Calculated properties

r²SCAN+D3(BJ) run on VN2F4 (P-1) (remark: without LO-TO splitting) finished: highest-frequency Γ mode without LO–TO splitting = 2420 cm-1
rev-vdW-DF2 run on rock-salt ZrS (remark: without LO-TO splitting) finished: highest-frequency Γ mode without LO–TO splitting = 253 cm-1
r²SCAN run on Cs2TlVSe4 (I-42m), uniaxial [110] strain of -0.75% (remark: without LO-TO splitting) finished: highest-frequency Γ mode without LO–TO splitting = 380 cm-1
r²SCAN run on ordered YTlS0.5Se1.5 (P3m1) (remark: without LO-TO splitting) finished: highest-frequency Γ mode without LO–TO splitting = 265 cm-1